{"compound": "monoclinic HfO2", "space_group": "P21/c", "system": "Lu on Hf's site next to Nb on Hf's site, charge +1, spin 1/2, about C1 symmetry, nucleus: Lu with 7 O at 2.15 to 2.33 Å, part of the defect, 2.33 Å from the atom with the most spin", "method": "HSE", "remark": "the isotropic part lacks core polarization", "¹⁷⁵Lu hyperfine eigenvalue with the smallest magnitude [MHz]": -21.3, "principal ¹⁷⁵Lu hyperfine value (middle in size) [MHz]": -22.4, "principal ¹⁷⁵Lu hyperfine value (largest in size) [MHz]": -24.4}